DFT results

formula & case & functional & remark & result \\
\hline
second TS of H2SO4-promoted hydrolytic Si–O bond scission in aqueous SiF3-OSi(OH)3 (a molecular model of SiO2) & 3 further explicit waters, etchant at 1 mol/L, its parts already together, associative path; at this point: 2 H transfers & ωB97M-V/SMD//B3LYP-D4 & - & WBI(Si–O_leaving) 0.70; IAO partial charge of the central Si 2.05 e; q_IAO(leaving O) -1.02 e \\
amorphous In-Zn-O with In:Zn = 1:2 & O atom (bonded to 2 In and 2 Zn; 2.97 Å from the defect) at interstitial H (charge +1; as a hydroxyl; nearest metals Zn at 2.5 Å, Zn at 2.5 Å, In at 2.7 Å, In at 2.9 Å and Zn at 3.1 Å) & HSE06 on r²SCAN geometries & such values missed their lab check; a learned potential made the glass; includes a lasting rearrangement of the glass & ¹⁷O QCC (C_Q) -2.22 MHz \\
amorphous In-Zn-O with In:Zn = 1:3 & O atom (bonded to 1 In and 3 Zn at 1.89 to 2.14 Å), defect-free quenched configuration #1 & DFT-r2SCAN & such values missed their lab check; a learned potential made the glass & ¹⁷O QCC (C_Q) 1.92 MHz; electric-field-gradient (EFG) asymmetry η 0.46 \\
vanadium on S's site in free-standing monolayer 2H-WS2 & - & r²SCAN+rVV10 & - & ground-state charge for electron chemical potential at midgap 0.00 e \\
amorphous SiO2 with 4.1 OH per nm² & band of the bend of OH bonded to Si (mixed with the motion of the slab's own bonds; Si-O stretch of OH bonded to Si; the 2nd highest in wavenumber of 3 such; one mode per cell) at the reacting site after the step O-H* + SiMe3Cl → O-SiMe3* + HCl, 1.5 nm² cell & r²SCAN+rVV10 & such values missed their lab check in r2SCAN+rVV10; one small patch, and a learned potential made the glass; the product may have lower forms & harm. freq. 1062 cm^-1 \\
bare α-Al2O3(0001) & surface Al atom (bonded to 3 O, and to C of the adsorbate; 0.7 Å above the adsorbate-free surface's top heavy atom) beside reacted SiMe3F (split into C2H6FSi (on Al and O) and CH3 (on Al)), coverage 0.73 per nm² & PBEsol ΔSCF on r²SCAN+rVV10 geometries & its lab check passed, but had no case like this; other products may be lower & Al 2p3/2 CLS relative to the substrate component -0.50 eV \\
amorphous Si3N4 surface bearing 4.3 fluorine atoms and 4.3 NH groups per square nanometer & etch step (*N)2SiF2 + HF(g) + NH3(g) → (*N)SiF3 + *NH + NH3(g) (HF breaking the Si-N back bond, with NH3 as the proton's relay; once the site has reacted with 1 HF), central Si with r(Si–F) = 1.58, 1.58 Å and r(Si–N) = 1.72, 1.74 Å before reaction, scissile bond 1.72 Å, A_cell = 1.16 nm² & r²SCAN+rVV10 & not checked against measurements; a lower adsorbed state, with the proton already passed, may exist; one patch of a glass that a learned potential made; one site of one small amorphous model; the surface is metastable, as it has a lower form & simultaneous adsorption energy of both reactant molecules (below zero when bound) -1.34 eV \\
cubic aluminum arsenide & point defect Be_Al, q = -1, n_def = 1 × 10²⁰ cm⁻³, no scattering by free carriers & HSE06 (partly with r²SCAN force constants) + T-matrix and Boltzmann transport & the same calculation in r2SCAN missed its lab check on dopants that give free carriers & average phonon-defect relaxation rate 1/τ at 0.5 THz, mass mismatch only 0.00090 ns⁻¹; average phonon-defect relaxation rate 1/τ at 1 THz, mass mismatch only 0.015 ns⁻¹; average phonon-defect relaxation rate 1/τ at 1.5 THz, mass mismatch only 0.090 ns⁻¹; average phonon-defect relaxation rate 1/τ at 2 THz, mass mismatch only 0.37 ns⁻¹; average phonon-defect relaxation rate 1/τ at 3 THz, mass mismatch only 3.8 ns⁻¹; average phonon-defect relaxation rate 1/τ at 4 THz, mass mismatch only 5.7 ns⁻¹ \\
gaseous ZnH2 & name: zinc dihydride & binary-encounter-Bethe (BEB) theory on Hartree-Fock orbitals with an ωB97M-V threshold & not checked against measurements & k_ion (Maxwellian electrons, kBT = 2 eV) 1.1e-16 m³/s; k_ion (Maxwellian electrons, kBT = 3 eV) 9.4e-16 m³/s; k_ion (Maxwellian electrons, kBT = 5 eV) 6e-15 m³/s; k_ion (Maxwellian electrons, kBT = 10 eV) 2.9e-14 m³/s \\
monoclinic hafnia & point defect Os_Hf, total magnetic moment 2 μB for q = 0 and 1 μB for q = -1 & DFT-HSE06 & the host also self-traps holes; such energies were too low in their lab check & vertical luminescence energy for valence-band hole capture, initial defect charge -1 2.71 eV; Franck-Condon photoionization energy for hole release from charge 0 4.39 eV \\
polar orthorhombic (Pca21) ZrO2 with Sc on 3.12% of the cation sites and Ta on 3.12% of the cation sites & stress-free, one quasi-random Zr30ScTaO64 cell, single domain, axis 1 the long one and 3 along the polarization as counted from fluorite & DFT-r2SCAN & not checked against measurements & elastic constant C11 349 GPa; elastic constant C22 386 GPa; elastic constant C33 379 GPa; elastic constant C23 125 GPa; elastic constant C13 100 GPa; elastic constant C12 133 GPa \\
wurtzite-structure AlN with 4.17% of its cation sites occupied by B & biaxially strained (0%) (0001) film, single Al46B2N48 SQS, coherent polarization reversal through the layered hexagonal phase & r²SCAN+rVV10 & not checked against measurements & energy barrier to polarisation reversal, ΔEb 426.3 meV per formula unit; ΔE between final and initial polarization states, E_final − E_initial, with dopants kept on their original sites 0.0 meV per formula unit \\
amorphous indium gallium zinc oxide with an atomic ratio of In:Ga:Zn = 2:1:1 & O atom (bonded to 2 In and 2 Ga; 3.06 Å from the defect) at interstitial H (charge +1; as a hydroxyl; nearest metals In at 2.5 Å, Ga at 2.7 Å, In at 2.7 Å, In at 2.8 Å and In at 3.1 Å) & HSE06 on r²SCAN geometries & such values missed their lab check; a learned potential made the glass & ¹⁷O QCC (C_Q) 2.40 MHz \\
amorphous In-Ga-O with In:Ga = 3:1 & In atom (bonded to 6 O at 2.12 to 2.28 Å), defect-free quenched configuration #3 & r²SCAN with semicore states & such values missed their lab check, which had only other elements; a learned potential made the glass & quadrupole coupling constant C_Q of ¹¹⁵In 229 MHz \\
gaseous Bi(NMe2)3 & name: tris(dimethylamido)bismuth & ωB97M-V//ωB97X-D3(BJ) & - & contribution of bismuth 6p atomic orbitals to the molecular orbital holding the excess electron in the relaxed anion 67 %; contribution of nitrogen 2p atomic orbitals to the molecular orbital holding the excess electron in the relaxed anion 23 %; contribution of hydrogen 1s atomic orbitals to the molecular orbital holding the excess electron in the relaxed anion 4 %; RMS radius of the excess-electron orbital in the relaxed anion 2.2 Å \\
pristine (100) surface of TiN & reaction Mo(PhEt)2 → C16H19Mo* + H* (by C-H scission, with the H going to the surface's N; Mo(PhEt)2 = bis(ethylbenzene)molybdenum), supercell area of 1.16 nm² & optB88-vdW//r²SCAN+rVV10 & r2SCAN+rVV10 missed its lab check on barriers; a structure isn't fully relaxed; crowded by its periodic images & transition-state energy relative to the separated reactants -0.07 eV \\